{"formula": "HfZrO4", "sg": "Pc", "case": "C on O's site next to Si on Hf's site, polar orthorhombic phase, Hf and Zr in alternate (001) planes, charge -1, spin 1/2, on the O site with 2 Hf and 2 Zr at a mean 2.19 Å, about C1 symmetry, nucleus: O with 1 Si at 1.68 Å and 2 Zr at 2.07 to 2.27 Å, 2.64 Å from the atom with the most spin", "xc": "r2SCAN on HSE06 geometries", "remark": "this charge is never the stable one; in a test radical the isotropic part was over 25% off the all-electron value", "isotropic part of the ¹⁷O hyperfine tensor [MHz]": -14.5, "¹⁷O dipolar hyperfine coupling T (A∥ = a_iso + 2T) [MHz]": -5.31}
{"formula": "monoclinic HfO2", "case": "Mg(Hf)-S(O), charge -1, spin 1/2, on the O site with 3 Hf at a mean 2.08 Å, about C1 symmetry, nucleus: O with 4 Hf at 2.14 to 2.23 Å, 2.9 Å from the atom with the most spin", "xc": "PBEsol on HSE06 geometries", "remark": "this charge is never the stable one", "isotropic part of the ¹⁷O hyperfine tensor [MHz]": -7.94, "¹⁷O dipolar hyperfine coupling T (A∥ = a_iso + 2T) [MHz]": -5.60, "¹⁷O nuclear quadrupole coupling e²Qq/h [MHz]": -0.57, "Voronoi atomic spin population ρ [electrons]": 0.039}